Calculated properties

SrAs<sub>2</sub>SeS<sub>3</sub> (P1, No. 1) by MS-PBEl => energy of mixing from SrAs2S4 and SrAs2Se4 in the P1 structure -6.270 meV/atom